DFT results

r²SCAN predicts that the Ga_As defect in GaAs has a (0/1+) charge transition level above the VBM of 0.00 eV, a (1-/0) charge transition level above the VBM of 0.26 eV and a (2-/1-) charge transition level above the VBM of 0.53 eV. r²SCAN gives a self-trapped hole polaron in double perovskite Sr2YSbO6 an E_trap of 0.66 eV, an Et − Ev of 1.90 eV and a distortion energy E_dist of 1.24 eV. r2SCAN with HSE06 band edges predicts that the Mg_Al defect in alumotantite (AlTaO4) (in the growth limit that most favours this defect) has an E_form (EF at midgap) of 0.36 eV. HSE predicts that the (11-20) surface of Lu3AlO6 (R-3) (ending in half a plane of O over O and 2 Lu, from the bulk band edges) has an ionization energy of 6.49 eV. r2SCAN with HSE06 band edges gives Si vacancy in AgGaSiS4 (I-4) (remark: further charges may be stable) a (0/2+) charge transition level above the VBM of 0.68 eV, a (0/2+) charge transition level below the CBM of 2.88 eV, a (2-/0) charge transition level above the VBM of 2.14 eV, a (2-/0) charge transition level below the CBM of 1.42 eV, a (4-/2-) charge transition level above the VBM of 2.94 eV and a (4-/2-) charge transition level below the CBM of 0.61 eV. HSE gives the (310) surface of Zn3Sb4O6F6 (I-43m) (ending in O (out of O2F2) over Sb, Sb, OF2 (out of O2F2), ZnO2, O2F (out of O2F2) and Sb, from the bulk band edges) an E_vac − E_CBM of 3.20 eV. r²SCAN predicts that the (130) surface of Ba4Y2Cu5FeO14 (Cmmm) (ending in O over O, O, O, BaCu and YCu) has an E_vac − EF of 5.28 eV. HSE gives the V_Al defect in alpha-AlF3 (remark: further charges may be stable) a ZPL of the conduction-band-to-defect transition (initial charge state -2) of 5.80 eV, a reorganisation energy λ for electron capture by a centre of charge -2 of 2.57 eV, an avg. phonon energy (e⁻ capture at q = -2) of 71 meV, a lower limit of the Huang-Rhys parameter for electron capture at q = -2 of 36.2, a classical electron capture barrier for charge state -2 of 1.02 eV and a vertical emission energy for radiative electron capture by the -2 state of 3.23 eV. r2SCAN with HSE06 band edges predicts that the Sn_In defect in wolframite-type InTaO4 has an unpaired-spin count for q = +1 of 0.00, an unpaired-spin count for q = 0 of 1 and an unpaired-spin count for q = -1 of 0.00. r2SCAN+rVV10 gives a (010) slab of stibioclaudetite (SbAsO3) (terminated by AsO over SbO) an outward displacement of the outermost O atoms relative to the slab centre of -0.11 Å and an outward displacement of the outermost As atoms relative to the slab centre of 0.01 Å. HSE gives Mg3MnI8 (R-3m, #166) a calculated single-layer band gap of 3.99 eV. r²SCAN predicts that a (0001) slab of LaPd2Ga3 (P6/mmm, #191) (terminated by 3 Ga over LaPd2 and, on the other side, terminated by LaPd2 over 3 Ga) has an avg. surface energy γs of 1.51 J/m^2 and an isotropic part of the mean tensile surface stress of 1.9 N/m.